DFT results

With optB88-vdW, we obtain for rhombohedral Mg8N4HF3 [R-3m] (remark: doubtful: it includes the strain energy of another functional's geometry) an energy of mixing from Mg2NF and Mg2NH in the Fd-3m structure of 2.234 meV/atom.